According to r²SCAN, Fe3GaSb (P-6m2, #187) has a net magnetic moment of 1.44 μB per atom. At the r²SCAN level, Ni4TlPb4Bi8 (Pm, #6) shows a net magnetic moment of 0.00 μB per atom. At the r²SCAN level, LiLa2S3 (P-3m1) shows a net magnetic moment of 0.00 μB per atom. According to r²SCAN, NaHf6TaC6Bi2 (P-3m1, #164) has a net magnetic moment of 0.00 μB per atom. According to r²SCAN, Ba4Ta6O13 (I4/mmm, #139) has a net magnetic moment of 0.00 μB per atom. At the r²SCAN level, Ni2Pd4GaSi5 (Pmn21) shows a net magnetic moment of 0.00 μB per atom. According to r²SCAN, Ba3AgCdS3F3 (C222) has a net magnetic moment of 0.00 μB per atom. At the HSE06 level, Li2CdGeO4 (I-42m, #121) shows a net magnetic moment of 0.00 μB per atom. At the r²SCAN level, ordered Hf0.5Zr0.5O2 (Pc, #7) shows a net magnetic moment of 0.00 μB per atom. According to GGA-PBEsol, Nb4Al4Si2C9 (P-3m1, #164) has a net magnetic moment of 0.00 μB per atom. At the r²SCAN+rVV10 level, Rb4NaVWO4F8 (P21/m, #11) shows a net magnetic moment of 0.00 μB per atom. According to r²SCAN+U, Ce2O(PO4)2 (Cmce, #64) has a net magnetic moment of 0.00 μB per atom. At the r²SCAN level, Ba4MnO6 (I4/mmm) shows a net magnetic moment of 0.00 μB per atom. According to r²SCAN, CuSbSe (Pnma, #62) has a net magnetic moment of 0.00 μB per atom. According to revTPSS, Rh3PtGe4 (Pm, #6) has a net magnetic moment of 0.00 μB per atom. According to r²SCAN, UZrC2 (P4/mmm) has a net magnetic moment of 0.00 μB per atom. At the r²SCAN+D4 level, BiCu2SbS4 (Pmc21, #26) shows a net magnetic moment of 0.00 μB per atom. At the r²SCAN level, AgPtO3 (R-3, #148) shows a net magnetic moment of 0.00 μB per atom. At the r²SCAN level, Ni2Ga3Sb (R3m, #160) shows a net magnetic moment of 0.00 μB per atom. At the r²SCAN+rVV10 level, MgAl2SiN4 (Pc, #7) shows a net magnetic moment of 0.00 μB per atom. At the r²SCAN+rVV10 level, mercury(II) metavanadate (C2/m, #12) shows a net magnetic moment of 0.00 μB per atom. According to optB86b-vdW, diboron trisulfide (R-3, #148) has a net magnetic moment of 0.00 μB per atom. At the r²SCAN level, ThPI (R-3m, #166) shows a net magnetic moment of 0.00 μB per atom. At the r²SCAN+rVV10 level, MgZnBe2Te4 (P21, #4) shows a net magnetic moment of 0.00 μB per atom. At the r²SCAN+D4 level, vanadium(V) oxide (P42/m, #84) shows a net magnetic moment of 0.00 μB per atom. According to r²SCAN, TiTaMo4 (Cmmm, #65) has a net magnetic moment of 0.00 μB per atom. At the r²SCAN+rVV10 level, Li2NdAgOTeS (Pmmn, #59) (remark: 4f moments left out) shows a net magnetic moment of 0.00 μB per atom. At the r²SCAN level, La4Ni3Ir (Pmm2, #25) shows a net magnetic moment of 0.00 μB per atom. According to r²SCAN+rVV10, ordered Ge0.075Si0.925C (Cm, #8) has a net magnetic moment of 0.00 μB per atom. At the r²SCAN level, NbNi2Si2 (I4/mmm) shows a net magnetic moment of 0.00 μB per atom. At the r²SCAN level, YGaTe (P-3m1, #164) shows a net magnetic moment of 0.00 μB per atom. According to r²SCAN+rVV10, Cu2CdSiTe2Se2 (Fmm2) has a net magnetic moment of 0.00 μB per atom.